Calculated properties

Q: What does PET-OMat-S (machine-learned potential) give for gold substituting for platinum (Au_Pt) (site 1 of 3) in orthorhombic Pt5Al in Cmmm (1 in 30)?
A: The substitution energy E_sub is 0.57 eV.

Task: estimate the r2SCAN result for cubic Rb2LaOsO6 in Fm-3m.
Answer: enthalpy of formation -2.06 eV atom⁻¹